Calculated properties

Mg0.375Cu0.625WO4 (P2/c), random alloy | r²SCAN (remark: The cell didn't keep the structure that is given, since it was strained by 5%, so its values are those of a distorted form) | volume 11.0 A^3/atom
Ga3AlN4 (Cm) | r²SCAN | volume 11.1 A^3/atom